- hydroxylated monoclinic HfO2(-111), with 2.3 terminal OH and 2.3 bridging OH per nm², reaction O-H* + Cu(acac)2 → O-Cu(acac)* + Hacac (first ligand exchange), 1.31 nm² cell: r²SCAN+rVV10 ΔE_ZPE of adsorption, prior to reaction 0.00 eV, ΔZPE of reaction (separated reactants → separated products) 0.00 eV